- trigonal CdBaLi2As2 (space group P3m1, trigonal): r²SCAN with spin-orbit coupling share of the conduction edge's spins on one axis in r2SCAN 50 %, overall share of the conduction edge's spins on one axis in r2SCAN 50 %, valley splitting of the valence edge in r2SCAN 0.000 meV
- defect chalcopyrite In2CdTe4 (space group I-4, tetragonal): r²SCAN with spin-orbit coupling share of the conduction edge's spins on one axis in r2SCAN 50 %, overall share of the conduction edge's spins on one axis in r2SCAN 50 %, valley splitting of the valence edge in r2SCAN 0.000 meV
- Tl2Y2SnS5 (space group R3m): r²SCAN with spin-orbit coupling share of the conduction edge's spins on one axis in r2SCAN 99 %, valley splitting of the valence edge in r2SCAN 0.000 meV
- Sr3MgPbSn (space group Pmc21): r²SCAN with spin-orbit coupling share of the conduction edge's spins on one axis in r2SCAN 91 %, valley splitting of the valence edge in r2SCAN 0.000 meV
- tetragonal BeZn2MgTe4 (space group I-4, tetragonal): r²SCAN with spin-orbit coupling share of the conduction edge's spins on one axis in r2SCAN 50 %, overall share of the conduction edge's spins on one axis in r2SCAN 50 %, valley splitting of the valence edge in r2SCAN 0.000 meV